Computed values

HfO2(-111) (monoclinic, hydroxylated, 2.3 terminal OH nm⁻² + 2.3 bridging OH nm⁻²), C atom (in a molecule with no bond to the surface; bonded to H, 2 C and Ru; one of 8 alike) of intact adsorbed Ru(EtCp)2, 0.76 nm⁻² coverage by PBEsol ΔSCF on r²SCAN+rVV10 geometries (remark: its lab check passed, but had no case like this) → C 1s core ionization energy (relative to the vacuum level of the surface with no adsorbate, calibrated using one experimental peak) 289.62 eV
hydroxylated monoclinic ZrO2(-111), with 4.5 bridging OH per nm², C atom (bonded to 3 H and N; one of 6 alike) of intact adsorbed SiH(NMe2)3, coverage 0.75 per nm² by HSE06 ΔSCF on r²SCAN+rVV10 geometries (remark: its lab check passed, but had no case like this; a bond of the surface opens) → C 1s core ionization energy (relative to the vacuum level of the surface with no adsorbate, calibrated using one experimental peak) 290.58 eV